compound & space group & theory & K$_{0}$ [GPa] \\
\hline
ordered Mg$_{0.2}$Cd$_{0.4}$Hg$_{0.4}$S & R3m, no. 160 & PET-OMat-S (machine-learned potential) & 52 \\